First-principles data

Formula & Symmetry & Case & Theory & Remark & Result \\
\hline
MgHg3S4(110) surface & P-43m & a half layer of Hg2S2 termination above MgHgS2, from the bulk band edges & HSE06 & - & IP 7.5 eV \\
SrCoZn2Ga & P4/mmm & (110) surface, ending in 2 Zn over SrCoGa & r2SCAN & - & work function Φ 3.7 eV \\
Ag2CdO4 & I4_1/a & F-on-O substitution, in equilibrium with the host's decomposition products & r²SCAN with HSE06 band edges & further charges may be stable & energy of formation for net charge +1 with the electron chemical potential at the VBM -0.63 eV; energy of formation for net charge -1 with the electron chemical potential at the VBM 3.14 eV \\
CaY2ZrO6 & R3 & La-on-Ca substitution, under the most favorable growth conditions for the defect & r²SCAN with HSE06 band edges & - & formation energy for E_F in the middle of the band gap -1.01 eV \\